First-principles data

Compound, Symmetry, Method, C–H nearest-neighbor distance [Å], C–N nearest-neighbor distance [Å], C–O nearest-neighbor distance [Å], Shortest C–C distance [Å], H–I nearest-neighbor distance [Å]
C15H16INO, P-1, r2SCAN+rVV10, 1.08, 1.35, 1.35, 1.36, 2.80